Computed values

According to r²SCAN+rVV10, the 180° (110) wall between ferroelectric domains of Pca21 orthorhombic Hf₀.₇₅Zr₀.₂₅O₂ (with the tetragonal pattern kept and the polar layers in register, cations ordered with one Zr in each 12-atom cell) (remark: not checked against measurements) has a calculated band gap Eg (of a single domain, on the supercell's k-mesh) of 4.7 eV, a calculated band gap Eg (with the walls, on the supercell's k-mesh) of 4.6 eV, a valence band maximum referenced to the monodomain VBM of 0.11 eV and a conduction band edge relative to a single domain's of 0.01 eV.

According to DFT-PBEsol, Ru on Al's site in L12 Al3Sc (space group Pm-3m) (remark: not checked against measurements) has a relaxation volume ΔV_rel of -2.9 Å^3, a min. slope of formation energy vs. (001) in-plane biaxial tensile strain across orientational variants of the defect of 17 meV/%, an upper bound over defect orientations of the formation energy change per unit tensile biaxial strain in the (001) plane of 30 meV/%, a rate of change of the formation energy with uniaxial-stress tensile strain along [100], lowest value over orientations of 7 meV/% and a strain sensitivity of the defect formation energy under [100] uniaxial tensile stress, signed maximum over orientations of 17 meV/%.